Calculated properties

When the recoil ejection of Hf(NH3) from the surface of aminated monoclinic HfO2(001), with 3.8 bridging NH2 and 3.8 bridging OH per nm², then modified (added HF: 0.9 per nm²) (kick along the outward normal to the group Hf(NH3) as a whole, which has 5 Hf-O and 1 Hf-F bonds to the surface and whose Hf lies 2.72 Å below the highest atom, 1.06 nm² cell at 0 K) is calculated with HSE06 on r2SCAN geometries (remark: not checked against measurements), the energy cost of removing a neutral Hf(NH$_{3}$) group with both fragment and surface held rigid is 24.79 eV.
When the recoil ejection of AlF from the surface of initially bare Al(111), then modified (added F: 10.9 per nm²) (kick along the outward normal to the group AlF as a whole, which has 4 Al-F bonds to the surface and whose Al lies 1.55 Å below the highest atom, 0.83 nm² cell at 0 K) is calculated with RPBE on r2SCAN geometries (remark: the same calculation in r2SCAN missed its lab check on differences between elements' cohesive energies), the energy cost of removing a neutral AlF group with both fragment and surface held rigid is 6.19 eV.
When the recoil ejection of Cl from the surface of initially bare TiN(111), ending in Ti, then modified (N replaced by 3 Cl: 3.2 per nm²) (kick along the outward normal to the Cl atom, which has 3 Cl-Ti bonds to the surface and is outermost, 0.93 nm² cell at 0 K) is calculated with r²SCAN (remark: not checked against measurements), the ΔE for removal of neutral Cl to infinity (all atoms frozen) is 4.69 eV.
When the recoil ejection of Cl from the surface of HCl-modified H-Si(110) (originally one H on each top Si, 4.8 HCl/nm² added) (kick along the outward normal to the Cl atom, which has 1 Cl-Si bond to the surface and is outermost, 1.25 nm² cell at 0 K) is calculated with r²SCAN (remark: this method missed its lab check on differences between elements' cohesive energies), the ΔE for removal of neutral Cl to infinity (all atoms frozen) is 4.49 eV.